## single oxygen vacancy near the interface between (100)-oriented orthorhombic HfO₂ and the amorphous SiO₂ beneath it, 5.9 Å from interface 2 in a-SiO₂, coordinated by 2 Si
hybrid DFT (HSE06) results
remark: one site in one model; this method missed its lab check
isotropic Si-29 hyperfine coupling constant of the atom with the largest spin density, charge state +1: -268.3 MHz

## α-cristobalite SiO2(101) with 4.9 single silanols per nm², band of the antisymmetric deformation of CH3 bonded to Si (6 modes per cell) at the reacting site before the step O-SiMe3* + [AlMe2(OiPr)]2 → O-Al2Me3(OiPr)2* + SiMe4 (earlier: SiMe3(NMe2) binds at O-H and loses NMe2 as HNMe2), 1.6 nm² cell
DFT (PBEsol) results
remark: such values missed their lab check in r2SCAN+rVV10
intensity-weighted mean harmonic frequency: 1388 cm^-1

## NH₂/NH-terminated β-Si₃N₄(0001) (6.0 and 6.0 nm⁻², respectively), reaction N-H* + GeF4 → N-GeF3* + HF (first ligand exchange), simulation cell of area 1.50 nm²
r2SCAN+rVV10 results
remark: not checked against measurements
energy change on reactant adsorption (adsorbed minus separated): -1.58 eV
reaction energy after byproduct desorption, relative to the separated reactants: -0.37 eV
net energy change for adsorption plus surface reaction, starting from separated reactants and excluding product desorption: -0.72 eV
desorption energy of the gas-phase product: 0.35 eV

## cleavage of SiHCl₃* into SiCl₃* and H* on CsCl-structured RuSi(110) with Ru/Si termination and 12.3 preadsorbed O per nm², A = 0.97 nm²
harmonic transition-state theory on rev-vdW-DF2 results
remark: this method missed its lab check on clean surfaces' barriers; the surface itself rearranges; the layer rearranges into a lower form than its reference; the layer has a lower arrangement that the search missed; the barrier may be too high, as the path starts above the reactants' lowest state; counts from the reactant's rearranged layer; the top may be too high, as its layer is in a higher form than the reactant's; the search may have missed a lower arrangement of the layer; may include a further rebuilding of the surface; may be too fast, as any rise to the separated fragments isn't counted
log10(kf/s⁻¹) at 200 °C: -4.8
log10(kf/s⁻¹) at 300 °C: -1.8
log10(kf/s⁻¹) at 400 °C: 0.3

## P42/nmc tetragonal HfO₂:(La,F), La on 12.5% of cation sites, F on 6.25% of anion sites, zero pressure, one Hf₂₈La₄O₆₀F₄ SQS
r2SCAN+rVV10 results
remark: not checked against measurements; the tetragonal cell is distorted, and is tetragonal only on average
BH: 204 GPa
isotropic aggregate shear modulus, (GV + GR)/2: 70 GPa

## pristine Ta-terminated θ-TaN (0001) surface, ordered monolayer of the thiol C18H38S (R-SH → RS* + ½ H2, R = octadecyl), areal density 4.48 nm⁻², 1-molecule supercell
optB88-vdW on rev-vdW-DF2 geometries results
remark: this kind of calculation missed its lab check; such changes were mostly too negative; noisy by about 0.05 eV
overlayer-induced change in work function ΔW: -1.95 eV

## A-lanthanum oxide, F-vacancy pair (F_O–Vac_O), charge -3, spin 1, on the O site with 6 La at a mean 2.73 Å and the O site with 4 La at a mean 2.39 Å, about C1 symmetry, nucleus: La with 5 O at 2.35 to 3.01 Å and 1 F at 2.91 Å, with the most spin
hybrid DFT (HSE06) results
remark: hardly checked against measurements for such a metal; the ground state is unsure; the orbital term is left out, and may be large; the isotropic part lacks core polarization
lanthanum-139 principal hyperfine constant closest to zero: 52.5 MHz
middle eigenvalue of the ¹³⁹La hyperfine interaction tensor (ordered by absolute value): 61.5 MHz
largest-magnitude principal value of the ¹³⁹La hyperfine tensor: 66.7 MHz

## freestanding (201)-oriented antipolar Pbca Hf₀.₅Zr₀.₅O₂ thin film with a thickness of 8 cation layers, indexed using lattice parameters 10.0, 5.2 and 5.1 Å, alternating planes of hafnium and zirconium, uptake of 3 H₂O per 75 Å² cell on each face
LDA on r2SCAN+rVV10 geometries results
remark: the same calculation in r2SCAN+rVV10 missed its lab check
γ_surf (mean of both faces, relative to the crystal and free H2O at 0 K): 0.46 J/m2
E_ads per H₂O on the clean slab (negative if exothermic): -2.040 eV